Computed values

SevenNet-l3i5 (machine-learned potential) run on HfZrVRe3 [P63mc] finished: volume = 17.3 Å³/atom
BLYP run on 4H-silicon carbide [P63mc, #186], (10-10) surface plane, 10.7 Å film, hydrogen-capped finished: electron affinity = 2.00 eV